First-principles data

| Crystal | Space group | System | Method | Remark | Result |
|---|---|---|---|---|---|
| C | Fd-3m | Mg on C's site next to a vacancy of C, charge +1, spin 3/2, about C2h symmetry, nucleus: C with 3 C at 1.49 to 1.51 Å and 1 Mg at 2.10 Å, with the most spin, mean of 2 alike | HSE06 | a state with opposed spins is lower; the ground state is unsure | A_iso(¹³C) 45.1 MHz; axial component b of the carbon-13 hyperfine tensor (A∥ = a + 2b) 19.2 MHz; site spin magnetisation (Voronoi-cell integration) 0.505 electrons; site-projected net spin of s character (PAW sphere) 0.029 electrons; l = 1 component of the spin population in the atom's PAW sphere 0.309 electrons |
| 3C-carborundum | - | P_Si–B_C center, 3C polytype, charge +1, spin 1/2, about Cs symmetry, nucleus: C with 4 Si at 1.87 to 1.89 Å, 3.15 Å from the atom with the most spin, mean of 2 alike | PBEsol on HSE06 geometries | probably depends on the cell's size | A_iso(¹³C) 1.40 MHz; axial component b of the carbon-13 hyperfine tensor (A∥ = a + 2b) 2.47 MHz; site spin magnetisation (Voronoi-cell integration) 0.021 electrons |
| h-BN | P63/mmc | C on B's site next to C on N's site, at the measured lattice, charge -1, spin 1/2, about C2v symmetry, nucleus: C with 1 C at 1.40 Å and 2 B at 1.48 Å, part of the defect, 1.4 Å from the atom with the most spin | r2SCAN on HSE06 geometries | in a test radical the isotropic part was over 25% off the all-electron value | A_iso(¹³C) -27.4 MHz; axial component b of the carbon-13 hyperfine tensor (A∥ = a + 2b) 1.38 MHz |
| α-aluminium oxide | - | Ge_Al–C_Al center, charge -1, spin 1/2, about C3 symmetry, nucleus: C with 3 O at 1.41 Å and 1 Ge at 1.91 Å, part of the defect, 1.91 Å from the atom with the most spin | HSE06 | this charge is never the stable one | A_iso(¹³C) 26.2 MHz; axial component b of the carbon-13 hyperfine tensor (A∥ = a + 2b) 3.81 MHz; site spin magnetisation (Voronoi-cell integration) 0.026 electrons; site-projected net spin of s character (PAW sphere) 0.004 electrons; l = 1 component of the spin population in the atom's PAW sphere 0.016 electrons |